Crystal & Space group & Case & Method & Result \\
\hline
VSiC2 & P3m1, no. 156 & -0.5% [11-20] uniaxial strain & DFT (PBEsol) & density of electronic states g(E) within roughly 0.4 eV on either side of the Fermi level 0.373 states/eV per atom; strain energy E_s 0.261 meV atom⁻¹; uniaxial stress σ (positive in tension) -1.596 GPa \\
In4BSb5 & R-3m, no. 166 & - & hybrid DFT (HSE06) & ΔH_f 0.29 eV per atom \\
Cu2SiSe3 & Cm, no. 8 & - & v2-sregTM & reflectance at 589 nm 31.52 %; real part of the complex refractive index at 589 nm 3.440; optical extinction coefficient at a wavelength of 589 nm 0.615; real part of the complex refractive index at 193 nm 2.308; optical extinction coefficient at a wavelength of 193 nm 1.893 \\
C15 CaIr2 & Fd-3m & - & DFT (LDA) & density of electronic states g(E) within roughly 0.2 eV on either side of the Fermi level 0.928 states/eV per atom \\